{"formula": "Ni3Cu3Si2", "sg": "R-3m", "xc": "PBE", "atomic volume [Å³ per atom]": 11}
{"formula": "BaPbTi2O6", "sg": "P4/mmm", "case": "on the lattice of SrPbTi2O6", "xc": "PBE", "computed Eg (direct) [eV]": 1.574}
{"formula": "BiI3", "sg": "P-31m", "xc": "PBE+D3(BJ)", "elastic stiffness constant C33 [GPa]": 16.68, "elastic stiffness constant C44 [GPa]": 4.41, "Poisson's ratio (Voigt–Reuss–Hill average)": 0.265}
{"formula": "MgAl3", "sg": "Cmmm", "case": "+3% (001) biaxial strain", "xc": "PBE+D4", "remark": "doubtful", "strain energy per atom [meV per atom]": 9.781}
{"formula": "Cu2CaSiTe4", "sg": "I-42m", "xc": "PET-OMAD-S (machine-learned potential)", "formation energy [eV/atom]": -0.3}
{"formula": "MoWN2", "sg": "P-6m2", "case": "on the lattice of CrWN2", "xc": "LDA", "computed energy band gap [eV]": 0.0}
{"formula": "ZnSn3O4", "sg": "P4mm", "xc": "r2SCAN+D3(BJ)", "directionally averaged hole effective mass (harmonic mean) [m_e]": 0.850}
{"formula": "HfSnO4", "sg": "P-3m1", "xc": "r2SCAN", "directionally averaged hole effective mass (harmonic mean) [m_e]": 1.705}
{"formula": "C15 KBi2", "xc": "PBE", "formation energy [eV/atom]": -0.3}
{"formula": "Mn6SSe4Te", "sg": "P3m1", "xc": "HSE06", "max. atomic spin moment ms [μ_B]": 4.530}
{"formula": "MgCu7S6Se2", "sg": "P3m1", "xc": "LDA", "computed energy band gap [eV]": 0.0}
{"formula": "ordered Sr0.5Ca0.5TiO3", "sg": "P4mm", "case": "+3.6% (001) biaxial strain", "xc": "r2SCAN", "computed Eg (direct) [eV]": 2.388}